Computed values

Within HSE06, a (10-11) slab of trigonal SrLa2 [P-3m1, No. 164] (film thickness 18.6 Å) is found to have an electron work function of 2.63 eV.

A (110) slab of tetragonal Hf3Fe2Cu [P4/mmm, No. 123] (film thickness 8.7 Å) was studied in GGA-PBEsol, where its electron work function equals 4.22 eV.

Within HSE06, the (001) surface of theta-CuGa2 [P4/mmm] (5.8 Å film) is found to have an electron work function of 4.45 eV.

Within r²SCAN, the (001) surface of RuNi4 [Immm] (12.4 Å film) is found to have an electron work function of 4.19 eV.